Calculated properties

Hf₂CoNi (No. 225) | DFT (r2SCAN) | interband ε2 (3 eV): 12 | interband ε2 (5 eV): 11
PtTe (No. 131) | r²SCAN+rVV10 | interband ε2 (3 eV): 14 | interband ε2 (5 eV): 7.6
YSnTe (No. 129) | r²SCAN+rVV10 | interband ε2 (0.5 eV): 22 | interband ε2 (0.75 eV): 15 | interband ε2 (1 eV): 8.3 | interband ε2 (1.25 eV): 10 | interband ε2 (1.5 eV): 12 | interband ε2 (2 eV): 5.2
HfPd₈In₂ (No. 12) | DFT (r2SCAN) | interband ε2 (3 eV): 15 | interband ε2 (5 eV): 6.9
La₂AgAu₆ (No. 164) | DFT (r2SCAN) | interband ε2 (0.5 eV): 70 | interband ε2 (0.75 eV): 40 | interband ε2 (1 eV): 24 | interband ε2 (1.25 eV): 24 | interband ε2 (1.5 eV): 22 | interband ε2 (2 eV): 12
Y₂RhIr (No. 123) | DFT (r2SCAN) | interband ε2 (0.5 eV): 115 | interband ε2 (0.75 eV): 70 | interband ε2 (1 eV): 42 | interband ε2 (1.25 eV): 26 | interband ε2 (1.5 eV): 18 | interband ε2 (2 eV): 9.4
Hf₃Ge₂P (No. 71) | DFT (r2SCAN) | interband ε2 (3 eV): 16 | interband ε2 (5 eV): 13
BaPd2Si4 (I4/mmm) | DFT (r2SCAN) | interband ε2 (0.5 eV): 80 | interband ε2 (0.75 eV): 47 | interband ε2 (1 eV): 33 | interband ε2 (1.25 eV): 20 | interband ε2 (1.5 eV): 23 | interband ε2 (2 eV): 13
Sr₂La₄Bi₃N₂ (No. 139) | r²SCAN+rVV10 | interband ε2 (0.5 eV): 5.1 | interband ε2 (0.75 eV): 0.90 | interband ε2 (1 eV): 0.80 | interband ε2 (1.25 eV): 5.2 | interband ε2 (1.5 eV): 5.9 | interband ε2 (2 eV): 6.1
NaIr₄P₁₂ (No. 204) | DFT (r2SCAN) | interband ε2 (0.5 eV): 14 | interband ε2 (0.75 eV): 6.8 | interband ε2 (1 eV): 3.4 | interband ε2 (1.25 eV): 1.6 | interband ε2 (1.5 eV): 1.1 | interband ε2 (2 eV): 1.8
Ni₁₀GaB₃ (No. 225) | DFT (r2SCAN) | interband ε2 (3 eV): 13 | interband ε2 (5 eV): 7.4
TiCoRhSi (No. 216) | DFT (r2SCAN) | interband ε2 (0.5 eV): 0.01 | interband ε2 (0.75 eV): 0.01 | interband ε2 (1 eV): 11 | interband ε2 (1.25 eV): 22 | interband ε2 (1.5 eV): 15 | interband ε2 (2 eV): 15